r2SCAN meta-GGA predicts that an A15 V3Co(321) slab (non-spin-polarized) has a surface energy per unit area of 3.3 J/m^2.

r2SCAN meta-GGA predicts that the (0001) surface of WRu3 in P-6m2 has a surface energy per unit area of 2.4 J/m^2.

r2SCAN meta-GGA predicts that the (113) surface of Y2NiGaSn5 in Amm2 (no spin) has a surface energy per unit area of 0.9 J/m^2.

r2SCAN meta-GGA predicts that an ω-zirconium(10-11) slab has a surface energy per unit area of 1.8 J/m^2. As measured, Zr (α (hcp), P63/mmc) has a mean surface energy of 1.9 J/m².

r2SCAN meta-GGA predicts that an ordered Hf0.875Zr0.125O2(10-1) slab in P1 has a surface energy per unit area of 1.4 J/m^2.

r2SCAN+rVV10 predicts that a Ta3Al2N(520) slab in P4_132 has a surface energy per unit area of 2.8 J/m^2.

r2SCAN meta-GGA predicts that a Fe4CoAl2(11-20) slab in R-3m has a surface energy per unit area of 2.1 J/m^2.

DFT-LDA gives a W3Si4(103) slab in I4/mmm a surface energy per unit area of 2.8 J/m^2.